{"compound": "PtNi4Ta2", "space_group": "C2/m", "method": "r²SCAN", "crystallographic density Dx [g/cm^3]": 14.32, "decomposition energy ΔEd (compound minus competing phases) [meV per atom]": 60, "cohesive energy Ec [eV per atom]": 6.13, "density of states at the Fermi level [per eV per atom]": 0.42}
{"compound": "CuSeO3", "space_group": "Pbca", "method": "r²SCAN+U", "shear elastic modulus [GPa]": 33, "elastic modulus [GPa]": 84}